Calculated properties

Q: What does DFT (LDA) give for neutral Hᵢ in Ir₄In₅Ga₃ (space group P4̄3m, no. 215) (pure-element reservoirs, 48-atom supercell) (remark: doubtful: it includes the strain energy of another functional's geometry)?
A: The formation energy is -0.24 eV.

Task: estimate the DFT-PBEsol result for neutral Ga_Sc in ScGaAl₂O₆ (space group R3, no. 146) (pure-element reservoirs, 40-atom supercell).
Answer: formation energy 4.02 eV

Task: estimate the DFT-PBEsol result for neutral V_Sr in SrTiSi₂ (space group Pmc2₁, no. 26) (pure-element reservoirs, 32-atom supercell).
Answer: formation energy 2.35 eV

Q: What does PW91 give for neutral Se_Hg (site 2 of 3) in Hg₃Zn₂SeTe₄ (space group Cm, no. 8) (pure-element reservoirs, 30-atom supercell) (remark: doubtful: it includes the strain energy of another functional's geometry)?
A: The formation energy is 1.49 eV.